First-principles data

HSEsol run on LiCuGa2SeS3 in P1 finished: bulk modulus = 65 GPa
DFT (PBEsol) run on Ba₂InAl₃ in Cm finished: bulk modulus = 39 GPa
SevenNet-0 (machine-learned potential) run on Ba2CdTe2F2 in P-4m2 finished: bulk modulus = 34 GPa
MACE-MPA-0 (machine-learned potential) run on Zn₂GeSiSb₃As in P1 finished: bulk modulus = 51 GPa
PET-OMat-S (machine-learned potential) run on Ga₇NP₆ in R3m finished: bulk modulus = 80 GPa
PET-OMat-S (machine-learned potential) run on ZrPtCoAl in F4̄3m (remark: not the ground state) finished: bulk modulus = 154 GPa
DFT (PBEsol) run on RuCoGa₂ in P4/mmm finished: bulk modulus = 214 GPa
r2SCAN meta-GGA run on CuO in P4₂/mmc finished: bulk modulus = 163 GPa
DFT (PBEsol) run on SrAlN in P4/nmm finished: bulk modulus = 72 GPa
MACE-MPA-0 (machine-learned potential) run on Sc3AuO6 in P-1 finished: bulk modulus = 136 GPa
PET-OMat-S (machine-learned potential) run on Ba₂AgAuSb₂ in P6̄m2 finished: bulk modulus = 40 GPa
DFT-LDA run on NaBeSb in P6̄m2 finished: bulk modulus = 38 GPa
PET-OMat-S (machine-learned potential) run on MgIn2P2 in P63/mmc finished: bulk modulus = 54 GPa
PET-OMat-S (machine-learned potential) run on TiNb₃Ru in R3m finished: bulk modulus = 178 GPa
MACE-MPA-0 (machine-learned potential) run on Ag₃CuAl₄ in P4/mmm finished: bulk modulus = 87 GPa
DFT (PBEsol) run on La4S4TeSe in C2/m finished: bulk modulus = 49 GPa